RbAg2IrCl6 (space group R-3); r2SCAN + spin-orbit coupling; valence spin splitting: 0.00 meV; valence spin splitting coefficient α: 0.00 eV Å; conduction spin splitting: 0.00 meV; conduction spin splitting coefficient α: 0.00 eV Å
CaCu5-type ThIr5; r2SCAN; electrons per atom (filled shells, Th 6d): 2.7; band centre from the Fermi level (filled shells, Th 6d): -3.18 eV; electrons per atom (filled shells, Th 5f): 0.6; band centre from the Fermi level (filled shells, Th 5f): -1.82 eV; electrons per atom (filled shells, Ir 5d): 7.9; band centre from the Fermi level (filled shells, Ir 5d): -3.10 eV
PaUO5 (space group C2/c); r2SCAN; formation energy: -3.67 eV/atom
Y2CuSe (space group Cmcm); r2SCAN (remark: metallic, and in good metals electrons carry most of the heat); bulk over shear modulus: 2.16; longitudinal sound speed: 4.66 km/s; transverse sound speed: 2.49 km/s; mean sound speed: 2.79 km/s; Debye temperature: 292 K; minimum lattice thermal conductivity: 0.66 W/(m K)
NbPdGa2 (space group P4/mmm); r2SCAN; interband ε2 (3 eV): 15; interband ε2 (5 eV): 11
Ra2OsO6 (space group Fm-3m); r2SCAN; theoretical band gap: 1.46 eV
Zr2Pd3Zn (space group P4mm); r2SCAN; mean Bader basin volume (Zr): 13.5 Å³; mean Bader basin volume (Pd): 20.1 Å³; mean Bader basin volume (Zn): 15.6 Å³
Ca2Ag3AuAl4 (space group P-4m2); r2SCAN; states at the Fermi level per eV per atom of its element (Ca 3d): 0.45; states at the Fermi level per eV per atom of its element (Ag 4d): 0.061; states at the Fermi level per eV per atom of its element (Au 5d): 0.097; states at the Fermi level per eV per atom of its element (Al 3p): 0.55